Calculated properties

r²SCAN ΔSCF on r²SCAN+rVV10 geometries run on fluorinated monoclinic HfO2(-111), with 18.3 F per nm², C atom (bonded to 3 H and Al; one of 2 alike) of intact adsorbed AlMe2(OiPr), coverage 0.76 per nm² (remark: its lab check passed, but had no case like this; the surface is metastable, as it has a lower form; a bond of the surface opens) finished: C 1s BE (vs. E_vac of the adsorbate-free surface, one-point calibration to experiment) = 289.46 eV
r²SCAN ΔSCF on r²SCAN+rVV10 geometries run on low-cristobalite SiO2 (101) facet carrying trimethylsilyloxy groups at 2.4/nm² and OH at 2.4/nm², C atom (in a molecule with no bond to the surface; bonded to 3 H and C) of intact adsorbed EtCOOH, at a coverage of 0.61/nm² (remark: its lab check passed, but had no case like this; one of several forms of this termination; at best metastable, as a reacted form is lower) finished: C 1s BE (vs. E_vac of the adsorbate-free surface, one-point calibration to experiment) = 290.01 eV
PBEsol ΔSCF on r²SCAN+rVV10 geometries run on amorphous Al2O3 with a surface OH density of 7.2 nm⁻², C atom (bonded to 3 H and N; one of 4 alike) of intact adsorbed W(NtBu)2(NMe2)2, at a coverage of 0.45/nm² (remark: its lab check passed, but had no case like this; one small patch, and a learned potential made the glass; the surface is metastable, as it has a lower form; at best metastable, as a reacted form is lower) finished: C 1s BE (vs. E_vac of the adsorbate-free surface, one-point calibration to experiment) = 289.94 eV